formula  space group  theory  theoretical lowest direct band gap minus fundamental band gap from the optimally tuned hybrid [eV]
zinc-blende cadmium(II) selenide  -  an optimally tuned hybrid (PBE-based, with a spin-orbit correction)  0.00
Li₂SrGeS₄  I-42m, #121  an optimally tuned hybrid (PBE-based, with a spin-orbit correction)  0.00